Computed values

compound & symmetry & system & method & remark & result \\
\hline
K₂ZnP₂O₇ & P4₂/mnm, no. 136 & at 300 kelvin & r2SCAN meta-GGA & - & lattice thermal conductivity within one 100 nm grain (a) 1.4 W/(m K); lattice thermal conductivity within one 100 nm grain (b) 1.4 W/(m K); lattice thermal conductivity within one 100 nm grain (c) 0.90 W/(m K) \\
Ba3ZnSb2O9 & P63/mmc & electrons & HSE06+SOC & - & Seebeck coefficient at 900 K (doping 1e+18 per cm³) -494 μV/K; Seebeck coefficient at 900 K (doping 1e+19 per cm³) -298 μV/K; Seebeck coefficient at 900 K (doping 1e+20 per cm³) -125 μV/K \\
AgZnRhF6 & P-31c & - & r2SCAN meta-GGA & - & electron Frohlich coupling 7.66; hole Frohlich coupling 7.08; mean longitudinal polar phonon 34 meV \\
Ba2La3Si3O12F & P63/m & - & r2SCAN meta-GGA & - & rms displacement at 298 K (Ba, c) 0.070 Å; rms displacement at 298 K (Ba, perpendicular to c) 0.092 Å; rms displacement at 298 K (La, c) 0.075 Å; rms displacement at 298 K (La, perpendicular to c) 0.072 Å; rms displacement at 298 K (Si, c) 0.070 Å; rms displacement at 298 K (Si, perpendicular to c) 0.068 Å \\
ordered BeSiAs₁.₅P₀.₅ & C2, no. 5 & conduction electrons & r²SCAN+SOC & - & Seebeck coefficient at 600 K (doping 1e+18 per cm³) -564 μV/K; Seebeck coefficient at 600 K (doping 1e+19 per cm³) -369 μV/K; Seebeck coefficient at 600 K (doping 1e+20 per cm³) -192 μV/K; Seebeck coefficient at 600 K (doping 1e+21 per cm³) -74 μV/K \\
TmPdAs & Pnma, no. 62 & conduction electrons & r²SCAN+SOC & The undoped crystal's own electrons and holes change the coefficient by 10 μV/K or more up to 10¹⁹ per cm³ at 300 K, up to 10²⁰ at 600 K and up to 10²⁰ at 900 K, and the second set's often at heavier doping and lower temperature too. Those values hang on the gap, and on giving electrons and holes the same relaxation time. r2SCAN usually makes a gap too narrow. In the DFT code and without spin-orbit coupling, HSE06 gives these bands no gap & highest power factor over relaxation time (300 K) 15 ×10¹⁰ W/(m K² s); highest power factor over relaxation time (600 K) 40 ×10¹⁰ W/(m K² s); highest power factor over relaxation time (900 K) 64 ×10¹⁰ W/(m K² s) \\
CaLa₂SnO₆ & R3̄, no. 148 & - & r2SCAN meta-GGA & - & electronic permittivity 4.15; ionic permittivity 24.2; refractive index 2.04; birefringence 0.080; reflectance below the gap 0.116; electronic polarisability 17.7 Å³ per formula unit \\
Mg(VO)₂(PO₄)₂ & P2₁/c, no. 14 & at 600 kelvin & r²SCAN+U & - & frequency below which heat is carried in 100 nm grains (50%) 88 cm-1; frequency below which heat is carried in 100 nm grains (90%) 393 cm-1 \\